Computed values

Calculations on orthorhombic Au1 Ca1 Si1 [#51] with GGA-PBEsol (remark: doubtful) yield a mean density of states in a window of roughly ±0.2 eV centred on EF of 0.316 states/eV per atom. Calculations on rhombohedral In1 O2 Sc1 [#166] with optB86b-vdW yield an E_f of -1.82 eV/atom. Calculations on cubic Ag1 Ti3 [#223] (-2% biaxial strain in the (001) plane) with EAM (force field) (remark: without LO-TO splitting) yield a maximum zone-center phonon frequency (no LO-TO splitting) of 408 cm⁻¹. With HSE, we obtain for BaSrAu2P2 [P-3m1] a calculated E_gap of 0.00 eV. Calculations on tetragonal Ag2 Al2 Cu2 Ir1 Ni1 [#115] with r²SCAN yield a crystal density of 9.822 g/cm^3, an average distance from each atom to its closest neighbor of 2.606 Å, a cell length a of 3.902 Å, a cell length c of 7.193 Å and an average distance from the Ag site to its 14 nearest neighbors of 2.820 Å. Calculations on B2 rhodium aluminide (+2% biaxial strain in the (111) plane) with DFT-LDA (remark: without LO-TO splitting) yield a maximum zone-center phonon frequency (no LO-TO splitting) of 312 cm⁻¹. With optB88-vdW, we obtain for trigonal Ag1 Cl3 Mg1 [#162] (+2.4% biaxial strain in the (11-20) plane, other dimensions held) a calculated lowest direct band-gap energy E_dir of 3.088 eV. Calculations on rhombohedral Cu2 Sr1 Zn1 [#166] with GGA-PBEsol yield a cell volume per atom of 20.1 A^3/atom. Calculations on tetragonal Cs1 K1 O4 Os1 [#82] with HSE yield an E_f of -1.33 eV/atom. Calculations on rhombohedral Mg2 Pb5 S5 Se2 [#160] with HSE yield an E_f of -0.79 eV/atom. With MACE-MPA-0 (machine-learned potential), we obtain for BaMgGa3 [I-4m2] an elastic stiffness coefficient c44 of 33.89 GPa, a Poisson's ratio (Hill) of 0.237, an isotropic aggregate VP of 3.835 km s⁻¹, a polycrystalline shear wave velocity of 2.251 km s⁻¹ and a Debye temperature from elastic constants of 256.2 K. With DFT-LDA, we obtain for tetragonal Al1 Mg1 Rh2 [#123] a cell volume per atom of 13.4 A^3/atom. With HSE, we obtain for Cd2Zn3Te5 [I-4m2] (on the lattice of Mg2Zn3Te5) a calculated lowest direct band-gap energy E_dir of 1.915 eV. Experimentally, Cd0.4Zn0.6Te (alloy, zinc blende, F-43m) has an optical gap of 1.7 eV (film, direct; thermally evaporated, annealed at 400 C in Ar, UV-VIS-NIR spectroscopy). Calculations on trigonal Al1 N3 Sc1 Y1 [#156] (+2.4% uniaxial strain along [1-100]) with PET-OMAD-S (machine-learned potential) yield a strain energy of 5.145 meV/atom and a stress along the uniaxial loading direction (positive for tension) of 5.941 GPa. Calculations on hexagonal Al3 Ru1 Si2 Y3 [#189] with GGA-PBEsol yield a cell volume per atom of 18.9 A^3/atom. With HSE, we obtain for hexagonal C1 Ca1 F1 O3 Rb1 [#187] a calculated E_gap of 6.13 eV. Calculations on orthorhombic Cu1 La2 Li1 Zn4 [#38] with vdW-DF2 yield a cell volume per atom of 22.2 A^3/atom. With DFT-LDA, we obtain for rhombohedral O6 Te1 W1 [#148] a wavenumber of the lowest-lying optical phonon at the Brillouin zone centre (negative if imaginary) of 180.5 cm⁻¹, a relative permittivity εr (electronic contribution, averaged over directions) of 5.964, a direction-averaged n(0) of 2.442 and a linear birefringence (e-ray index minus o-ray index) of 0.076. With r²SCAN, we obtain for tetragonal Cl5 Fr2 O1 W1 [#107] (+1% biaxial strain in the (001) plane) a strain energy of 0.419 meV/atom and a half-trace of the in-plane stress tensor (compression negative) of 0.156 GPa. With HSE, we obtain for monoclinic ordered Sn0.5Ge0.5O2 [#14] a cell volume per atom of 9.7 A^3/atom. Calculations on rhombohedral In2 S1 Sc2 [#166] with vdW-DF2 yield an E_f of -0.89 eV/atom. Calculations on orthorhombic ordered HfSn0.5Ge0.5O4 [#21] with HSE yield a calculated lowest direct band-gap energy E_dir of 4.845 eV. Calculations on monoclinic Al3 Ga2 O8 [#12] (-1% biaxial strain in the (010) plane) with SevenNet-0 (machine-learned potential) yield a cell volume per atom of 10.0 A^3/atom. With OFR2, we obtain for monoclinic Ca1 La1 O6 Sr1 Ta1 [#8] an E_f of -3.19 eV/atom.